Ba₃O₈Ru₂ (space group R-3m)
functional: DFT (PBEsol)
total magnetic moment per atom: 0.15 μB per atom